Calculated properties

interstitial F at the coincidence interface of Pnma NiSi(010) with two sheets of graphene, 1 solute per 1.13 nm², 4:21 surface-cell coincidence, twist 12.6°, graphene strain 2.4% and 1% / r2SCAN+rVV10 (remark: not checked against measurements; an idealized interface, with no sites tried inside the graphene) / free-surface segregation energy from an interstitial site in bulk NiSi (negative if bound) (solute on the graphene fracture surface): -1.23 eV